HSE03 predicts that In5PAs4 (space group R3m) has a theoretical lowest direct band-gap energy E_dir of 0.373 eV.
HSE06 gives lutetium yttrium scandium oxide (LuYSc2O6) (space group No. 123) a theoretical lowest direct band-gap energy E_dir of 4.014 eV.
HSE06@PBE gives MgHfSi2O7 (space group C2) (+2.4% biaxial strain in the (010) plane, other dimensions held) a theoretical lowest direct band-gap energy E_dir of 6.519 eV.
PBE0@PBE gives lithium nitrate (space group No. 167) (+1% uniaxial strain along [11-20]) a theoretical lowest direct band-gap energy E_dir of 6.380 eV.